Calculated properties

1. gaseous TaF(NH2), name: amidofluorotantalum: ωB97X-D3(BJ) (remark: a ground state's spin is unsure) Ta-F distance 1.876 Å, Ta-N distance 1.948 Å, F-Ta-N angle 144 degrees